First-principles data

CeNiAs in P63/mmc, (11-20) surface, 6.1 Å film / DFT-PBEsol / surface energy 1.58 J/m2
Ge₂SiN₄ in P2₁/m, (010)-oriented surface, 7.6 Å film / DFT-PBE / surface energy 2.14 J/m2
ferroelectric lithium tantalate, (112̄0)-oriented surface, 7.7 Å film / WC (remark: doubtful: it includes the strain energy of another functional's geometry) / surface energy 1.53 J/m2
ordered Mg₀.₅Zn₀.₅O in P3m1, (112̄0)-oriented surface, 6.5 Å film / DFT-PBE (remark: doubtful: it includes the strain energy of another functional's geometry) / surface energy 1.32 J/m2
L21 SnMgNi₂, (110)-oriented surface, 8.6 Å film / DFT-PBE (remark: doubtful: it includes the strain energy of another functional's geometry) / surface energy 0.92 J/m2
CuTa in R3̄m, (101̄0)-oriented surface, 5.6 Å film / DFT-PBE (remark: doubtful: it includes the strain energy of another functional's geometry) / surface energy 1.93 J/m2
magnesium oxide in Fm3̄m, (110)-oriented surface, 10.4 Å film / MACE-MPA-0 (machine-learned potential) / surface energy 1.99 J/m2; vs observed: MgO (Fm-3m): surface energy = 1.2 J/m² (298 K)
ZnCd₂S₂Se in Cm, (010)-oriented surface, 8.0 Å film / PET-MAD-S 1.6 (machine-learned potential) / surface energy 0.41 J/m2
L12 AuPd₃, (111)-oriented surface, 4.5 Å film / DFT-PBE (remark: doubtful: it includes the strain energy of another functional's geometry) / surface energy 1.14 J/m2
titanium aluminide in C2/m, (001)-oriented surface, 13.0 Å film / DFT-PBEsol / surface energy 2.41 J/m2
MoSiC₂ in P3m1, (112̄0)-oriented surface, 6.2 Å film / DFT-r2SCAN / surface energy 1.99 J/m2
In4AlAs5 in R3m, (11-20) surface, 4.3 Å film / RPBE (remark: doubtful: it includes the strain energy of another functional's geometry) / surface energy 0.32 J/m2
CuPt-ordered In2PAs in R3m, (11-20) surface, 6.3 Å film / DFT-PBE (remark: doubtful: it includes the strain energy of another functional's geometry) / surface energy 0.54 J/m2
FeNi in R3̄m, (112̄0)-oriented surface, 8.8 Å film / EAM (force field) / surface energy 1.85 J/m2
NbTa₂N₃ in P6̄2c, (101̄0)-oriented surface, 9.0 Å film / PET-OMat-S (machine-learned potential) / surface energy 2.69 J/m2
copper aluminum ditelluride in R3̄m, (112̄0)-oriented surface, 5.9 Å film / DFT-r2SCAN (remark: doubtful: it includes the strain energy of another functional's geometry) / surface energy 0.56 J/m2
Al₈YK in C2/m, (010)-oriented surface, 6.4 Å film / PET-OMat-S (machine-learned potential) / surface energy 0.74 J/m2
ordered PbS₀.₅Se₀.₅ in Pmn2₁, (100)-oriented surface, 8.6 Å film / DFT-PBE (remark: doubtful: it includes the strain energy of another functional's geometry) / surface energy 0.24 J/m2
Hf₃Ge₂ in P4/mbm, (100)-oriented surface, 3.6 Å film / PET-OMat-S (machine-learned potential) / surface energy 2.08 J/m2
rutile GeO2 in P42/mnm, (001) surface, 8.7 Å film / DFT-r2SCAN / surface energy 2.24 J/m2
ordered PdSi₀.₅Ge₀.₅ in P2₁, (001)-oriented surface, 16.1 Å film / DFT-r2SCAN (remark: doubtful: it includes the strain energy of another functional's geometry) / surface energy 0.77 J/m2
Ag₃Ni in P4/mmm, (110)-oriented surface, 4.0 Å film / SevenNet-l3i5 (machine-learned potential) / surface energy 1.05 J/m2
titanium dioxide in Pnma, (001)-oriented surface, 9.1 Å film / WC (remark: doubtful: it includes the strain energy of another functional's geometry) / surface energy 0.91 J/m2; vs observed: TiO2 (rutile, P42/mnm): mean surface energy = 2.2 J/m² (surface enthalpy)
tantala in Cmmm, (010)-oriented surface, 13.1 Å film / DFT-PBE / surface energy 0.60 J/m2